Simulation summary

pristine (100) surface of TiN, reaction HBpin → B(pin)* + H* (HBpin = pinacolborane), slab cell with a surface area of 1.16 nm²; RPBE//r²SCAN+rVV10 (remark: r2SCAN+rVV10 missed its lab check on barriers); activation barrier from the adsorbed state 1.00 eV; transition-state level, with the zero of energy at the separated reactants 1.17 eV
H/Ge(100)-(2×1) with H-Ge-Ge-H dimers, etch step (*Ge)2(*GeH)GeF + HF(g) + NH3(g) → (*Ge)2GeF2 + *GeH2 + NH3(g) (HF breaking the Ge-Ge dimer bond, with NH3 as the proton's relay), 1.28 nm² slab model; HSE06-D3(BJ)//r²SCAN+rVV10 with a ωB97M-V cluster correction (remark: r2SCAN+rVV10 missed its lab check on barriers); activation energy from the adsorbed state 0.75 eV; transition-state energy minus the sum of the isolated reactant energies -0.22 eV; E_a,rev (from adsorbed products) 0.70 eV; effective barrier (largest energy rise from an earlier to a later state along the pathway, including desorption) 0.83 eV
α-cristobalite SiO2(101) with 4.9 single silanols per nm², reaction O-H* + SiMe3(NEt2) → O-SiMe3* + HNEt2 (first ligand exchange), 1.63 nm² cell; ωB97M-V//r²SCAN+rVV10 (remark: r2SCAN+rVV10 missed its lab check on barriers; the saddle covers only part of the step); activation energy from the adsorbed state 0.54 eV; ΔE‡ measured from the infinitely separated reactants -0.45 eV; E_a,rev (from adsorbed products) 1.03 eV; overall reaction barrier, maximum energy rise from any state to a subsequent state, including product desorption 0.54 eV
Si(110), with one H on each top Si atom, reaction BuSH → SBu* + H* (by S-H scission, opening one of the surface's Si-Si bonds; BuSH = butanethiol), 1.25 nm² cell; r²SCAN+rVV10 (remark: this method missed its lab check on barriers); activation barrier from the adsorbed state 1.68 eV; transition-state level, with the zero of energy at the separated reactants 1.30 eV
bare Mo(110), reaction C2H5S* → C2H4 + SH* at a full inhibitor layer of diethyl sulfide (bound by Et2S → C2H5S* + C2H5*; 2.6 per nm²), 1.54 nm² cell; rev-vdW-DF2//r²SCAN+rVV10 (remark: r2SCAN+rVV10 missed its lab check on layers' densities and losses; a higher saddle may lie on the way; the reference surface relaxed to a lower form; the saddle may be that of another motion); activation barrier 1.35 eV
bare Ru(0001), reaction Hf(OiPr)4 → Hf(OiPr)3* + OiPr* (Hf(OiPr)4 = tetraisopropoxohafnium), 1.57 nm² cell; r²SCAN+rVV10 (remark: this method missed its lab check on barriers; the saddle may be that of another motion); activation barrier from the adsorbed state 0.59 eV; transition-state level, with the zero of energy at the separated reactants -2.91 eV
Cu2O(100) with 5.6 bridging OH per nm² (a model of copper's native oxide), reaction O-H* + Ru(chd)(CO)3 → O-Ru(CO)3(chd·H)* (Ru(chd)(CO)3 = tricarbonyl(1,3-cyclohexadiene)ruthenium), 1.43 nm² cell; optB88-vdW//r²SCAN+rVV10 (remark: r2SCAN+rVV10 missed its lab check on barriers; a lower path may exist); activation barrier from the adsorbed state 1.46 eV; transition-state level, with the zero of energy at the separated reactants 0.66 eV
hydrogenated a-SiCN containing 39 atom % H (Si36N22C28H54 supercell), reaction Si-N + H2S → Si-SH + H-N of one molecule with one Si-N bond, at a representative 1.81 Å Si–N bond, attacked Si coordinated by 1 H, 1 N and 2 C, leaving N by 3 Si at 109° and 123° to the bond; r²SCAN+rVV10 (remark: barely checked against measurements; the glass is a bond-switching model; probably about 0.2 eV too low, to judge by coupled cluster on molecules); activation energy E_a from the lowest-energy pre-reaction state at the bond 1.15 eV
Si0.5Ge0.5(100)-(2×1) surface, each dimer atom capped by one F, etch step (*Si)GeF3 + *Si-F → *Si + *Si + GeF4(g) (GeF4 leaving, with a neighbour's F; once the site has reacted with 2 F2), one Ge at the site coordinated before the step to F at 1.70, 1.74 and 1.75 Å and Si at 2.38 Å, 1.22 nm² simulation cell; r²SCAN+rVV10 (remark: this method missed its lab check on barriers; a higher saddle may lie on the way; a lower path may exist; one random arrangement of the alloy; other bonds change too; the saddle covers only a later part of the step); activation energy 2.54 eV; overall activation energy with desorption included, taken as the largest climb from any state to a later one 2.63 eV
clean Si(001)-(2×1) surface with one P substituted just below the reaction site, reaction BH3(g) → BH2* + H* (dissociative adsorption) at the two atoms of one dimer (bare Si and bare Si), lateral cell area of 2.36 nm²; rev-vdW-DF2//r²SCAN+rVV10 (remark: r2SCAN+rVV10 missed its lab check on barriers; a higher saddle may lie on the way; the saddle covers only a later part of the step); activation energy from the start of the reaction path 0.05 eV; ΔE‡ measured from the infinitely separated reactants -1.83 eV; activation energy of the reverse reaction 0.08 eV
fluorinated α-Al2O3(0001), θ(F) = 15.3 nm⁻², ligand transfer F* + AlCl(CH3)2 → Cl* + AlF(CH3)2, which hands Cl to a top Al atom (originally bonded to 3 O and 3 F; already with 2 Cl in place of as many F), A = 1.37 nm² per surface cell; RPBE//r²SCAN+rVV10 (remark: r2SCAN+rVV10 missed its lab check on barriers; a lower path may exist; a surface atom is also pulled from its site); activation energy from the adsorbed state 1.79 eV; relative energy of the transition state, with the separated reactants as zero 2.04 eV; barrier for the reverse step, starting from an intermediate 2.35 eV
Cu(111) with a terrace Br coverage of 1.1 nm⁻², etch step *CuBr + *Br → CuBr2(g) (the Cu is an adatom, and takes Br from the terrace), A = 0.88 nm² per surface cell; r²SCAN+rVV10 (remark: not checked against measurements; a higher saddle may lie on the way); activation energy 0.11 eV; reverse activation barrier relative to the adsorbed products 0.15 eV
clean (110) face of GaAs, reaction Be (adatom) + Ga (top layer) → Be (top layer) + Ga (adatom) (an adatom's exchange into the top layer), lateral cell area of 1.35 nm²; RPBE//r²SCAN+rVV10 (remark: not checked against measurements); activation energy 0.20 eV; activation energy of the reverse reaction 1.12 eV
slab of AlN(0001) with NH3 on one quarter of the topmost Al atoms and NH2 on all the others, etch step *Al + *NH2 + HF(g) + H2O(g) → *Al-F + H2O(g) + NH3(g) (HF turning NH2 into NH3, with H2O as the proton's relay), 1.00 nm² slab model; RPBE//r²SCAN+rVV10 (remark: not checked against measurements; the polar slab has an unscreened field); activation barrier (from an intermediate) 1.93 eV; transition-state energy minus the sum of the isolated reactant energies 1.30 eV; backward barrier from a reaction intermediate 0.42 eV
NH2/OH/NH-terminated amorphous Si2N2O (1.7, 3.4 and 3.4 groups/nm², respectively), reaction N-H* + B2H6 → N-B2H5* + H2, slab cell with a surface area of 1.18 nm²; optB88-vdW//r²SCAN+rVV10 (remark: r2SCAN+rVV10 missed its lab check on barriers; a lower path may exist; its edge-sharing tetrahedra may be unusually reactive; one patch of a glass that a learned potential made; other bonds change too; the slab has a lower form); activation barrier from the adsorbed state 1.34 eV; transition-state level, with the zero of energy at the separated reactants 0.89 eV; largest E_a from a path minimum 1.43 eV
InF3(01-12), ligand transfer F* + SiCl2(CH3)2 → Cl* + SiFCl(CH3)2, which hands Cl to a top In atom (originally bonded to 6 F), A = 1.17 nm² per surface cell; HSE06-D3(BJ)//r²SCAN+rVV10 (remark: r2SCAN+rVV10 missed its lab check on barriers); activation energy from the adsorbed state 0.19 eV; relative energy of the transition state, with the separated reactants as zero -0.30 eV; reverse activation barrier relative to the adsorbed products 0.95 eV; overall activation energy with desorption included, taken as the largest climb from any state to a later one 0.43 eV